Computed values

TaCp(CO)4 adsorbed on N-terminated ε-TaN(10-11) by RPBE//rev-vdW-DF2 (remark: the same calculation in rev-vdW-DF2 missed its lab check) -> adsorbate binding energy (negative = attractive) -1.18 eV, energy of formation from Ta(s), CH₄(g), H₂O(g) and H₂(g) 12.82 eV
IrF₆ on the (211) surface of iridium precovered with 11.0 fluorine atoms per nm², surface cell area 1.09 nm² by r²SCAN+rVV10//rev-vdW-DF2 (remark: the same calculation in rev-vdW-DF2 missed its lab check on clean surfaces; the layer rearranges into a higher form than its reference, and a lower one may exist) -> adsorbate binding energy (negative = attractive) -1.37 eV
CH3OH adsorbed on Rh(111) precovered with 1.3 acac per nm², 1.57 nm² cell, acac: acetylacetonate by rev-vdW-DF2 (remark: this method missed its lab check on clean surfaces) -> adsorbate binding energy (negative = attractive) -0.83 eV
Al(CH3CH(CH2)CH3)3 adsorbed on Al/Ni-terminated NiAl(110) precovered with 1.8 CH3CH(CH2)CH3 per nm², surface cell area 1.64 nm² by rev-vdW-DF2 (remark: this method missed its lab check on clean surfaces; an adsorbed state may be short-lived) -> adsorbate binding energy (negative = attractive) -1.38 eV
Al(N(CH3)2)3 adsorbed on Al-terminated RuAl(100) precovered with 5.0 Cl per nm², 1.61 nm² cell by optB88-vdW//rev-vdW-DF2 (remark: the same calculation in rev-vdW-DF2 missed its lab check on clean surfaces) -> adsorbate binding energy (negative = attractive) -3.64 eV
acetylacetone (enol) adsorbed on bare 4H-SiC(11-20), non-dissociative adsorption, θ = 0.93 nm⁻² by ωB97M-V//r²SCAN+rVV10 (remark: the same calculation in r2SCAN+rVV10 missed its lab check; at best metastable, as a reacted form is lower in r2SCAN+rVV10) -> electronic adsorption energy ΔE_ads, exothermic negative -4.16 eV
CH₃(ads) on Al₃Ta(110) with Al termination and a precoverage of 17.2 Al/nm², surface cell area 1.4 nm² by rev-vdW-DF2 (remark: this method missed its lab check on clean surfaces; the surface itself rearranges) -> adsorbate binding energy (negative = attractive) -1.89 eV, ΔΔE_ads vs. clean surface (positive = weaker binding) 0.23 eV
C₆H₆_ad on the Si-terminated (112) facet of tetragonal WSi₂ in the presence of 14.5 preadsorbed silicon atoms per nm², surface cell area 1.24 nm² by optB88-vdW//rev-vdW-DF2 (remark: the same calculation in rev-vdW-DF2 missed its lab check on clean surfaces; the layer rearranges into a lower form than its reference; an adsorbed state may be short-lived; the search may have missed a lower arrangement of the layer) -> adsorbate binding energy (negative = attractive) -1.00 eV, ΔΔE_ads vs. clean surface (positive = weaker binding) -0.01 eV